First-principles data

SnIn4Au5 (space group I4/m) by DFT (r2SCAN) → average Bader charge of Au -0.78 e, average Bader charge of In 0.78 e, average Bader charge of Sn 0.78 e
Zn5Ga7 (space group C2/m) by DFT (r2SCAN) → spectral width of the indefinite-permittivity range 0.00 eV, average interband ε₂ between 800 and 2500 nm 94
Mn3Pt4Ga (space group I4/mmm) by r2SCAN + spin-orbit coupling → MAE per unit volume 4.17 MJ/m³, magnetocrystalline anisotropy (MCA) 1.0 meV per magnetic atom
AlRh2Sc (space group Fm-3m) by DFT (r2SCAN) → CIELAB lightness L* 75, CIE 1976 a* coordinate 13, b* (CIELAB color) 11, C*ab 17
AuPd6La2B (space group C2/m) by DFT (r2SCAN) → formation energy -0.70 eV atom⁻¹
GaVTaC (space group P63mc) by DFT (r2SCAN) → dip position in the reflection spectrum 630 nm, dip reflectance 44 %
TiY2Li3S6 (space group C2/m) by r2SCAN shifted to the HSE06 gap → long-wavelength index of refraction 2.32, optical permittivity ε_opt 5.40, refractive index at 589 nm 2.46, long-wavelength birefringence 0.145, birefringence at 589 nm 0.225, photon energy at which the direct absorption coefficient reaches 1 μm⁻¹ 2.21 eV
C26H22N4O6 (space group P-1) by r2SCAN + spin-orbit coupling → valence-band spin splitting 0.00 meV, linear-in-k valence-band spin-splitting parameter 0.00 eV Å, spin splitting ΔCB 0.00 meV, spin-splitting coefficient αCB 0.00 eV Å
Ga7ZnSr2 (space group P-4m2) by DFT (r2SCAN) → imaginary part of the interband dielectric function at 0.5 eV 45, imaginary part of the interband dielectric function at 0.75 eV 24, imaginary part of the interband dielectric function at 1 eV 18, imaginary part of the interband dielectric function at 1.25 eV 18, imaginary part of the interband dielectric function at 1.5 eV 21, imaginary part of the interband dielectric function at 2 eV 31
Fe6Ge2Si (space group P-62m) by DFT (r2SCAN) → K0 175 GPa
C14H16O4S (space group P-1) by r2SCAN+rVV10 → m* of holes at 9° from the normal to (100) 5.9 m_e, effective mass of holes at 2° to the b-axis 17 m_e
Sr2CoCuN (space group P4/mmm) by DFT (r2SCAN) → average Bader charge of Sr 1.31 e, average Bader charge of Co 0.02 e, average Bader charge of Cu -1.09 e, average Bader charge of N -1.54 e
AlAg4La (space group F-43m) by DFT (r2SCAN) → average Bader volume per La atom 21.9 Å³, average Bader volume per Ag atom 19.7 Å³, average Bader volume per Al atom 22.4 Å³
BaAg2PuCl8 (space group P-1) by r2SCAN+U → principal component of the electric field gradient at the silver site -9.28 ×10²¹ V/m², EFG asymmetry parameter η at the Ag site 0.76, principal component of the electric field gradient at the barium site 9.82 ×10²¹ V/m², EFG asymmetry parameter η at the Ba site 0.73, unsigned quadrupole coupling constant (QCC) of Ba 56.0 MHz, highest pure quadrupole resonance frequency of barium 30.4 MHz
ZnAgCu2Mg2Sc2 (space group P-4m2) by DFT (r2SCAN) → N(EF) 0.59 per eV per atom
K6Tl2Sb3 (space group C2/c) by r2SCAN+rVV10 → electron effective mass me* at 7° from a 1.0 m_e, electron mass 7° off the ab-plane normal 1.7 m_e, electron effective mass along the b axis 5.4 m_e